Relaxed structures from a DFT study of one Ca atom on free-standing monolayer 1H-MoSe2 with a vacancy of one Mo and three of its Se neighbours (cut from the upper face)

They can include metastable forms and reference structures, such as a clean host or a free molecule. Learned potentials proposed many of the starting structures, and made any amorphous part.

A slab (CaMo26Se51), relaxed in r2SCAN+rVV10:
78
Lattice="14.8664 8.5831 0 -14.8664 8.5831 0 0 0 17" pbc="T T F"
Se 9.782 7.615 6.509
Se 13.158 7.681 6.452
Se -3.384 13.279 6.506
Se 0.013 13.396 6.52
Se -3.159 1.982 6.636
Se 8.178 4.735 6.609
Se -9.915 7.682 6.634
Se 8.279 10.51 6.645
Se 3.326 13.348 6.571
Se 3.24 1.954 6.663
Se -1.579 4.748 6.707
Se 1.587 4.708 6.736
Se -8.24 4.78 6.659
Se -4.918 4.765 6.682
Se 4.906 4.767 6.68
Se -6.589 7.626 6.677
Se -3.272 7.625 6.711
Se 0.003 7.62 6.744
Se 3.258 7.629 6.708
Se 6.55 7.639 6.656
Se -8.285 10.481 6.673
Se -4.957 10.462 6.661
Se -1.624 10.501 6.684
Se 1.626 10.514 6.698
Se 4.947 10.49 6.666
Se -13.513 7.903 7.134
Mo 11.503 8.476 8.044
Mo -1.77 14.38 8.01
Mo 1.713 14.362 8.143
Mo 9.874 5.717 8.196
Mo 4.94 2.858 8.342
Mo -6.587 5.72 8.329
Mo 6.582 5.725 8.307
Mo -9.932 5.753 8.281
Mo -11.526 8.627 8.282
Mo -8.253 8.574 8.333
Mo -4.947 8.583 8.344
Mo 4.932 8.594 8.339
Mo 8.248 8.583 8.279
Mo -6.615 11.44 8.302
Mo 6.613 11.446 8.309
Mo 9.95 11.415 8.302
Mo -3.306 11.473 8.291
Mo 3.303 11.486 8.313
Mo -0.014 11.565 8.304
Mo 1.658 2.792 8.395
Mo -1.547 2.893 8.403
Mo -3.273 5.706 8.357
Mo -0.006 5.705 8.411
Mo 3.276 5.713 8.36
Mo -1.642 8.613 8.375
Mo 1.638 8.616 8.377
Se -0.019 1.401 9.557
Se -0.063 13.757 9.836
Se 8.272 4.783 9.923
Se 9.973 7.586 9.867
Se 11.647 10.292 9.888
Se 3.252 13.448 9.921
Se -3.286 13.485 9.853
Se -4.942 4.723 9.98
Se 1.665 4.687 10.031
Se -8.281 4.782 9.951
Se 4.956 4.77 9.99
Se -9.944 7.621 9.969
Se -6.602 7.622 9.995
Se -3.3 7.634 10.013
Se 3.295 7.64 10.016
Se 6.615 7.638 9.965
Se -0.001 7.655 10.046
Se -11.56 10.424 10.033
Se -8.25 10.492 9.979
Se -4.944 10.524 9.969
Se 4.947 10.522 9.977
Se 8.28 10.48 9.951
Se -1.643 10.589 9.976
Se 1.626 10.596 9.979
Se -1.662 4.723 10.057
Ca 13.14 7.707 10.548

A slab (CaMo26Se51), relaxed in r2SCAN+rVV10:
78
Lattice="14.8664 8.5831 0 -14.8664 8.5831 0 0 0 17" pbc="T T F"
Ca 0 1.218 6.69
Se -3.368 13.262 6.749
Se -0.001 13.3 6.715
Se 3.366 13.263 6.749
Se -3.2 1.953 6.819
Se 3.198 1.953 6.82
Se -13.174 7.61 6.806
Se -9.84 7.636 6.777
Se 9.839 7.636 6.776
Se 13.172 7.61 6.806
Se -8.219 4.758 6.852
Se -4.918 4.788 6.896
Se -1.612 4.805 6.922
Se 1.61 4.805 6.922
Se 4.916 4.788 6.896
Se 8.217 4.758 6.852
Se -6.582 7.631 6.882
Se -3.29 7.645 6.924
Se 3.288 7.645 6.923
Se 6.581 7.631 6.882
Se -8.288 10.5 6.868
Se -4.97 10.468 6.878
Se -1.645 10.474 6.889
Se 1.643 10.474 6.889
Se 4.968 10.468 6.878
Se 8.287 10.501 6.867
Se -0.001 7.63 6.966
Mo -1.727 14.265 8.29
Mo 1.725 14.265 8.29
Mo -11.509 8.543 8.357
Mo 11.508 8.543 8.357
Mo -4.915 2.855 8.519
Mo 4.913 2.855 8.519
Mo -9.922 5.728 8.457
Mo -6.596 5.723 8.535
Mo 6.594 5.724 8.534
Mo 9.92 5.728 8.457
Mo -8.267 8.574 8.514
Mo 8.265 8.574 8.514
Mo -6.62 11.442 8.518
Mo 6.619 11.442 8.518
Mo -3.315 11.458 8.517
Mo -0.001 11.496 8.502
Mo 3.313 11.458 8.516
Mo -1.692 2.968 8.616
Mo 1.69 2.969 8.617
Mo -3.289 5.747 8.584
Mo -0.001 5.712 8.627
Mo 3.287 5.748 8.584
Mo -4.96 8.591 8.561
Mo -1.659 8.611 8.591
Mo 1.657 8.611 8.591
Mo 4.958 8.591 8.561
Se -0.001 1.49 9.646
Se -0.001 13.615 10.019
Se -9.982 7.608 10.122
Se 9.98 7.608 10.122
Se -3.259 13.435 10.106
Se 3.258 13.434 10.106
Se -4.955 4.746 10.198
Se 4.953 4.746 10.198
Se -6.633 7.63 10.198
Se 6.632 7.63 10.198
Se -3.319 7.66 10.244
Se 3.317 7.66 10.244
Se -11.587 10.348 10.163
Se 11.585 10.348 10.163
Se -8.286 10.491 10.168
Se -4.963 10.522 10.193
Se 4.961 10.522 10.193
Se 8.285 10.49 10.167
Se -1.642 10.572 10.195
Se 1.64 10.572 10.195
Se -6.581 13.364 10.154
Se 6.58 13.364 10.154
Se -1.671 4.781 10.31
Se 1.669 4.781 10.31
Se -0.001 7.663 10.254

A slab (CaMo26Se51), relaxed in r2SCAN+rVV10:
78
Lattice="14.8664 8.5831 0 -14.8664 8.5831 0 0 0 17" pbc="T T F"
Ca -0.001 15.412 5.942
Se -9.843 7.663 7.626
Se 9.841 7.663 7.626
Se -3.4 13.299 7.556
Se -0.001 13.287 7.562
Se 3.398 13.299 7.556
Se -3.269 1.975 7.672
Se 3.267 1.975 7.672
Se -1.614 4.731 7.737
Se 1.612 4.731 7.737
Se -8.21 4.766 7.687
Se -4.932 4.785 7.717
Se 4.93 4.785 7.717
Se 8.208 4.766 7.687
Se -6.578 7.635 7.711
Se -3.286 7.62 7.732
Se 3.284 7.621 7.732
Se 6.576 7.635 7.711
Se -8.271 10.5 7.705
Se -4.968 10.468 7.7
Se -1.658 10.458 7.702
Se 1.656 10.458 7.702
Se 4.966 10.468 7.7
Se 8.269 10.501 7.705
Se -0.001 7.596 7.761
Se -13.254 7.798 7.83
Se 13.253 7.798 7.83
Mo -1.801 14.296 9.135
Mo 1.799 14.296 9.135
Mo -9.905 5.742 9.287
Mo 9.903 5.741 9.286
Mo -11.465 8.599 9.252
Mo 11.463 8.599 9.252
Mo -3.313 11.467 9.325
Mo -0.001 11.472 9.305
Mo 3.311 11.468 9.325
Mo -1.649 2.836 9.397
Mo 1.647 2.837 9.397
Mo -4.943 2.872 9.359
Mo 4.941 2.872 9.359
Mo -6.588 5.731 9.367
Mo -3.287 5.717 9.387
Mo -0.001 5.676 9.414
Mo 3.285 5.717 9.387
Mo 6.586 5.731 9.367
Mo -8.248 8.58 9.355
Mo -4.943 8.584 9.38
Mo -1.652 8.588 9.392
Mo 1.65 8.588 9.392
Mo 4.941 8.584 9.38
Mo 8.246 8.58 9.355
Mo -6.613 11.446 9.351
Mo 6.61 11.446 9.351
Se -0.001 1.317 10.292
Se -0.001 13.631 10.794
Se -3.283 13.442 10.945
Se 3.281 13.442 10.945
Se -8.279 4.787 10.985
Se -4.951 4.762 11.032
Se 4.949 4.762 11.032
Se 8.276 4.787 10.985
Se -9.944 7.607 10.982
Se -6.608 7.636 11.03
Se 6.606 7.636 11.03
Se 9.942 7.607 10.982
Se -11.582 10.394 11.008
Se 11.58 10.394 11.008
Se -8.265 10.497 11.011
Se -4.942 10.52 11.01
Se 4.94 10.52 11.01
Se 8.263 10.497 11.012
Se -1.637 10.56 10.998
Se 1.635 10.56 10.998
Se -1.663 4.687 11.058
Se 1.662 4.688 11.058
Se -3.297 7.633 11.051
Se -0.001 7.624 11.054
Se 3.295 7.633 11.051

A slab (CaMo26Se51), relaxed in r2SCAN+rVV10:
78
Lattice="14.8664 8.5831 0 -14.8664 8.5831 0 0 0 17" pbc="T T F"
Se -3.338 13.319 6.735
Se 0 13.33 6.713
Se 3.336 13.319 6.736
Se -8.23 4.751 6.828
Se 8.228 4.751 6.828
Se -9.88 7.642 6.784
Se -6.596 7.615 6.844
Se 6.594 7.615 6.845
Se 9.878 7.642 6.784
Se -8.297 10.478 6.848
Se -4.972 10.467 6.827
Se -1.641 10.483 6.848
Se 1.64 10.483 6.848
Se 4.97 10.467 6.827
Se 8.295 10.478 6.849
Se -3.177 1.952 6.901
Se 3.175 1.952 6.901
Se -4.925 4.743 6.867
Se -1.595 4.734 6.91
Se 1.593 4.734 6.91
Se 4.923 4.742 6.867
Se -3.288 7.617 6.865
Se -0.001 7.61 6.899
Se 3.286 7.616 6.866
Se -13.344 7.781 7.082
Se 13.34 7.78 7.08
Mo -11.5 8.517 8.43
Mo 11.497 8.517 8.429
Mo -4.946 14.304 8.447
Mo -1.69 14.251 8.35
Mo 1.689 14.252 8.351
Mo 4.945 14.304 8.447
Mo -6.593 5.71 8.502
Mo -3.29 5.719 8.534
Mo 3.289 5.719 8.535
Mo 6.592 5.71 8.502
Mo -8.262 8.562 8.502
Mo -4.957 8.578 8.505
Mo -1.653 8.596 8.528
Mo 1.652 8.596 8.528
Mo 4.955 8.578 8.505
Mo 8.26 8.562 8.502
Mo -9.935 11.415 8.525
Mo -6.62 11.424 8.486
Mo 6.619 11.425 8.487
Mo 9.933 11.415 8.525
Mo -3.32 11.452 8.468
Mo 0 11.499 8.479
Mo 3.318 11.451 8.469
Mo -0.001 5.716 8.586
Mo -1.631 2.94 8.66
Mo 1.629 2.94 8.66
Ca -0.003 16.542 9.65
Se -9.934 7.575 10.147
Se 9.933 7.575 10.146
Se -4.954 10.501 10.146
Se -1.652 10.546 10.143
Se 1.65 10.545 10.143
Se 4.953 10.501 10.146
Se -6.591 13.344 10.125
Se 6.589 13.344 10.125
Se -3.283 13.396 10.095
Se 3.282 13.396 10.095
Se -0.001 13.552 10.115
Se -4.958 4.743 10.173
Se 4.957 4.742 10.173
Se -6.608 7.617 10.161
Se -3.315 7.647 10.179
Se 3.313 7.647 10.179
Se 6.607 7.617 10.161
Se -0.001 7.67 10.204
Se -11.584 10.36 10.188
Se 11.582 10.36 10.188
Se -8.261 10.471 10.16
Se 8.259 10.471 10.16
Se -0.001 2.007 10.287
Se -1.695 4.82 10.265
Se 1.693 4.82 10.265

A slab (CaMo26Se51), relaxed in r2SCAN+rVV10:
78
Lattice="14.8664 8.5831 0 -14.8664 8.5831 0 0 0 17" pbc="T T F"
Se -3.306 1.911 6.793
Se 0.001 1.887 6.84
Se 3.28 1.895 6.773
Se -1.673 4.864 6.785
Se 1.669 4.897 6.759
Se -13.232 7.642 6.84
Se -9.792 7.581 6.758
Se 9.836 7.607 6.803
Se -3.361 13.299 6.803
Se 0.001 13.349 6.794
Se 3.376 13.287 6.784
Se -4.934 4.743 6.922
Se 4.93 4.74 6.916
Se 8.206 4.738 6.918
Se -6.572 7.611 6.927
Se 6.581 7.61 6.932
Se -3.307 7.665 6.928
Se -0.006 7.709 6.908
Se 3.305 7.67 6.927
Se 13.301 7.68 6.945
Se -8.297 10.484 6.916
Se -4.986 10.479 6.932
Se -1.652 10.525 6.926
Se 1.64 10.523 6.923
Se 4.984 10.471 6.928
Se 8.288 10.474 6.926
Se 6.673 13.308 6.908
Mo 1.565 3.005 8.319
Mo -11.482 8.437 8.318
Mo -1.612 2.957 8.363
Mo 11.517 8.501 8.382
Mo -1.747 14.309 8.382
Mo 1.754 14.293 8.363
Mo 4.859 2.806 8.532
Mo -0.003 5.736 8.491
Mo 3.268 5.725 8.547
Mo 9.915 5.725 8.509
Mo -8.275 8.552 8.547
Mo 4.965 14.297 8.491
Mo -6.575 5.701 8.581
Mo -3.277 5.725 8.554
Mo 6.57 5.699 8.583
Mo -4.956 8.585 8.598
Mo -1.657 8.624 8.584
Mo 1.649 8.623 8.581
Mo 4.956 8.583 8.598
Mo 8.271 8.554 8.565
Mo -6.646 11.424 8.583
Mo 6.639 11.421 8.584
Mo 9.982 11.396 8.553
Mo -3.324 11.47 8.565
Mo -0.007 11.531 8.553
Mo 3.319 11.467 8.554
Ca 0.074 0.043 9.224
Se 2.922 1.688 10.039
Se -2.999 1.743 10.103
Se 0.009 13.7 10.103
Se -4.899 4.721 10.22
Se -1.588 4.714 10.157
Se 1.585 4.717 10.153
Se 4.882 4.704 10.208
Se 8.264 4.772 10.209
Se -9.989 7.598 10.153
Se -6.625 7.618 10.235
Se -3.289 7.623 10.239
Se -0.003 7.623 10.205
Se 3.285 7.621 10.235
Se 6.614 7.611 10.242
Se 9.992 7.609 10.171
Se -8.352 10.46 10.208
Se -4.969 10.507 10.242
Se 4.956 10.507 10.239
Se 8.326 10.462 10.226
Se -1.644 10.564 10.226
Se 1.638 10.565 10.22
Se -3.281 13.433 10.171
Se 3.288 13.435 10.157
Se 6.599 13.353 10.205
